PtBi2(010) surface in Pnnm, orthorhombic, 10.2 Å thin film / GGA-PBEsol / near-Fermi-level density of states (DOS, window half-width ≈ 0.2 eV): 0.510 states/eV per atom
Nb3In(110) surface in P4/mmm, tetragonal, 12.0 Å thin film / HSE12s / near-Fermi-level density of states (DOS, window half-width ≈ 0.2 eV): 0.698 states/eV per atom